Simulation summary

At the r2SCAN level, SiSe2 in I-42d shows a shear modulus of 17 GPa and a Young's modulus of 42 GPa.

According to r2SCAN, Li5AgTa2Te8 in P-42m has a shear modulus of 5 GPa and a Young's modulus of 12 GPa.

At the r2SCAN level, orthorhombic Na3N in Pnma shows a shear modulus of 15 GPa and a Young's modulus of 37 GPa.

At the r2SCAN+rVV10 level, tetragonal BeCl2 in I-42d shows a shear modulus of 18 GPa and a Young's modulus of 42 GPa.

According to r2SCAN, rhombohedral NiRh2ZrO6 in R3 has a shear modulus of 72 GPa and a Young's modulus of 195 GPa.

According to r2SCAN, CuTi6NbN8 in Fm-3m has a shear modulus of 159 GPa and a Young's modulus of 401 GPa.

At the r2SCAN+rVV10 level, orthorhombic HfGeSi in Fdd2 shows a shear modulus of 104 GPa and a Young's modulus of 248 GPa.

At the r2SCAN level, tetragonal AgZnIn4 in I422 shows a shear modulus of 17 GPa and a Young's modulus of 47 GPa.

At the r2SCAN level, rhombohedral ordered ZnSe0.5S0.5 in R3m shows a shear modulus of 33 GPa and a Young's modulus of 85 GPa.

According to r2SCAN+rVV10, tetragonal CsGa2SbTe2 in P-4m2 has a shear modulus of 20 GPa and a Young's modulus of 49 GPa.

At the r2SCAN+U+rVV10 level, BeCo2O4 in Pnma shows a shear modulus of 156 GPa and a Young's modulus of 390 GPa.

According to r2SCAN, rhombohedral Hf3Be4C5 in R-3m has a shear modulus of 206 GPa and a Young's modulus of 474 GPa.

According to PBEsol, tetragonal Hg2PI in I-42d has a shear modulus of 11 GPa and a Young's modulus of 29 GPa.

At the r2SCAN+rVV10 level, cubic KBaHgAs in F-43m shows a shear modulus of 18 GPa and a Young's modulus of 46 GPa.

According to r2SCAN+U, rhombohedral Cu5Co3GaAlO10 in R3m has a shear modulus of 74 GPa and a Young's modulus of 196 GPa.

At the r2SCAN level, Cs2Cr3Hf4Si3O24 in C2 shows a shear modulus of 41 GPa and a Young's modulus of 107 GPa.